First-principles data

rock salt MgO, Li on the Mg site (Li<sub>Mg</sub>)
functional: DFT-r2SCAN
unpaired electrons (charge 0): 1
unpaired electrons (charge -1): 0.0

monoclinic As<sub>2</sub>Se<sub>3</sub> [P2<sub>1</sub>/c], C on the As site (C<sub>As</sub>), Wyckoff position 4e, coordinated by 3 Se at 2.42 Å on average
functional: r2SCAN+rVV10
unpaired electrons (charge +1): 0.0
unpaired electrons (charge 0): 1
unpaired electrons (charge -1): 0.0
local moment on the C atom (charge 0, in its PAW sphere): 0.31 μB

zinc-blende GaP [F-43m], C on Ga's site
functional: DFT-r2SCAN
unpaired electrons (charge +1): 0.0
unpaired electrons (charge 0): 1
unpaired electrons (charge -1): 0.0
unpaired electrons (charge -2): 1
local moment on the C atom (charge 0, in its PAW sphere): 0.31 μB
local moment on the C atom (charge -2, in its PAW sphere): 0.13 μB

hawleyite (CdS), Co on the Cd site (Co<sub>Cd</sub>)
functional: DFT-r2SCAN
unpaired electrons (charge +1): 4
unpaired electrons (charge 0): 3
local moment on the Co atom (charge +1, in its PAW sphere): 2.65 μB
local moment on the Co atom (charge 0, in its PAW sphere): 2.48 μB

ferroelectric LiTaO3 [R3c], interstitial Na
functional: DFT-r2SCAN
remark: a lower state may be missing; the guest may have taken a host atom's site
unpaired electrons (charge +1): 0.0

monoclinic HfO<sub>2</sub> [P2<sub>1</sub>/c], W on the Hf site (W<sub>Hf</sub>)
functional: DFT-r2SCAN
remark: the spin is unsure
unpaired electrons (charge +2): 0.0
unpaired electrons (charge +1): 1
unpaired electrons (charge 0): 2
unpaired electrons (charge -1): 1
local moment on the W atom (charge +1, in its PAW sphere): 0.85 μB
local moment on the W atom (charge 0, in its PAW sphere): 1.65 μB

diamond-cubic Ge [Fd-3m], Ti interstitial (Ti<sub>i</sub>)
functional: DFT-r2SCAN
remark: the spin is unsure; a lower state may be missing
unpaired electrons (charge +2): 2
unpaired electrons (charge +1): 3
local moment on the Ti atom (charge +2, in its PAW sphere): 1.30 μB
local moment on the Ti atom (charge +1, in its PAW sphere): 1.61 μB

Si2CN4 [Aea2], interstitial Mg
functional: DFT-r2SCAN
remark: a lower state may be missing
unpaired electrons (charge +2): 0.0
unpaired electrons (charge +1): 1

CuAu-ordered GaAlAs<sub>2</sub> [P-4m2], Cu on the Ga site (Cu<sub>Ga</sub>), ordered alloy
functional: DFT-r2SCAN
remark: the spin is unsure
unpaired electrons (charge -1): 1
unpaired electrons (charge -2): 0.0
local moment on the Cu atom (charge -1, in its PAW sphere): 0.21 μB

t-ZrO<sub>2</sub>, Ru interstitial (Ru<sub>i</sub>)
functional: DFT-r2SCAN
remark: the spin is unsure; a lower state may be missing
unpaired electrons (charge +5): 1
unpaired electrons (charge +4): 0.0
unpaired electrons (charge +3): 1
unpaired electrons (charge +2): 0.0
unpaired electrons (charge 0): 0.0

Al<sub>7</sub>BN<sub>8</sub> [Cm], Ga on the Al site (Ga<sub>Al</sub>), ordered alloy, Wyckoff position 4b, coordinated by 4 N at an average distance of 1.90 Å
functional: DFT-r2SCAN
unpaired electrons (charge +2): 0.0
unpaired electrons (charge +1): 1
unpaired electrons (charge 0): 0.0
local moment on the Ga atom (charge +1, in its PAW sphere): -0.01 μB

HfZrO<sub>4</sub> [P2<sub>1</sub>], F interstitial (F<sub>i</sub>), ordered alloy
functional: DFT-r2SCAN
remark: the spin is unsure; a lower state may be missing; the guest may have taken a host atom's site
unpaired electrons (charge +3): 0.0
unpaired electrons (charge +2): 1
unpaired electrons (charge +1): 0.0
local moment on the F atom (charge +2, in its PAW sphere): 0.00 μB

rhombohedral BaTiO<sub>3</sub> [R3m], B on the Ba site (B<sub>Ba</sub>)
functional: DFT-r2SCAN
unpaired electrons (charge +1): 0.0
unpaired electrons (charge 0): 1

tetragonal PbTiO3 [P4mm], Si on Pb's site
functional: DFT-r2SCAN
remark: a lower state may be missing
unpaired electrons (charge +1): 1
unpaired electrons (charge 0): 0.0
local moment on the Si atom (charge +1, in its PAW sphere): 0.28 μB

beta-Ga<sub>2</sub>O<sub>3</sub>, Cr on the Ga site (Cr<sub>Ga</sub>), 4i Wyckoff site, 6 O neighbours, mean distance 2.00 Å
functional: DFT-r2SCAN
unpaired electrons (charge +2): 1
unpaired electrons (charge +1): 2
unpaired electrons (charge 0): 3
local moment on the Cr atom (charge +2, in its PAW sphere): 1.27 μB
local moment on the Cr atom (charge +1, in its PAW sphere): 1.93 μB
local moment on the Cr atom (charge 0, in its PAW sphere): 2.65 μB

wurtzite BeO, As on the Be site (As<sub>Be</sub>)
functional: DFT-r2SCAN
unpaired electrons (charge +3): 0.0
unpaired electrons (charge +2): 1
unpaired electrons (charge +1): 0.0
unpaired electrons (charge 0): 1
unpaired electrons (charge -1): 0.0
unpaired electrons (charge -3): 0.0

2H-MoS<sub>2</sub>, Pt on the Mo site (Pt<sub>Mo</sub>)
functional: r2SCAN+rVV10
remark: the spin is unsure
unpaired electrons (charge +1): 1
unpaired electrons (charge -1): 1
unpaired electrons (charge -2): 0.0
local moment on the Pt atom (charge +1, in its PAW sphere): 0.06 μB
local moment on the Pt atom (charge -1, in its PAW sphere): 0.07 μB

cubic Sc<sub>2</sub>O<sub>3</sub>, H on the O site (H<sub>O</sub>)
functional: DFT-r2SCAN
unpaired electrons (charge +1): 0.0
unpaired electrons (charge 0): 1
unpaired electrons (charge -1): 0.0
local moment on the H atom (charge 0, in its PAW sphere): -0.01 μB

rhombohedral GeTe, As interstitial (As<sub>i</sub>)
functional: r2SCAN+rVV10
remark: the spin is unsure; a lower state may be missing
unpaired electrons (charge +1): 0.0
unpaired electrons (charge 0): 1
unpaired electrons (charge -1): 0.0
local moment on the As atom (charge 0, in its PAW sphere): 0.06 μB

zircon-type HfSiO<sub>4</sub>, Ru interstitial (Ru<sub>i</sub>)
functional: DFT-r2SCAN
remark: the spin is unsure; a lower state may be missing
unpaired electrons (charge -4): 0.0
local moment on the Ru atom (charge +4, in its PAW sphere): 1.45 μB
local moment on the Ru atom (charge +3, in its PAW sphere): 0.80 μB
local moment on the Ru atom (charge +1, in its PAW sphere): 0.80 μB

α-quartz SiO2 [P3221], interstitial Cu
functional: DFT-r2SCAN
remark: the spin is unsure; a lower state may be missing
unpaired electrons (charge +2): 1
unpaired electrons (charge +1): 0.0
unpaired electrons (charge -1): 0.0
local moment on the Cu atom (charge +2, in its PAW sphere): 0.68 μB

ZnInGaO4 [R3m], Be on Ga's site
functional: DFT-r2SCAN
unpaired electrons (charge +1): 0.0
unpaired electrons (charge 0): 1
unpaired electrons (charge -1): 0.0

wurtzite AlN [P63mc], As on Al's site
functional: DFT-r2SCAN
unpaired electrons (charge +2): 0.0
unpaired electrons (charge 0): 0.0
unpaired electrons (charge -1): 1
unpaired electrons (charge -2): 0.0
local moment on the As atom (charge -1, in its PAW sphere): 0.28 μB

B-Ta2O5 [C2/c], Ag on Ta's site
functional: DFT-r2SCAN
remark: the spin is unsure
unpaired electrons (charge +3): 1
unpaired electrons (charge -1): 1
unpaired electrons (charge -3): 1
unpaired electrons (charge -4): 0.0
local moment on the Ag atom (charge +3, in its PAW sphere): 0.13 μB
local moment on the Ag atom (charge -1, in its PAW sphere): 0.34 μB